Q: What does optPBE-vdW give for Pd2Rh2Ni [Cm]?
A: The electronic DOS in a window of about ±0.4 eV centered on the Fermi energy is 1.739 states/eV per atom, the spin polarization near the Fermi level is -7.86 % and the maximum local spin moment is 0.548 Bohr magnetons.

Q: What does GGA-PBEsol give for SnAg5Au6 [No. 12]?
A: The electronic DOS in a window of about ±0.4 eV centered on the Fermi energy is 0.288 states/eV per atom.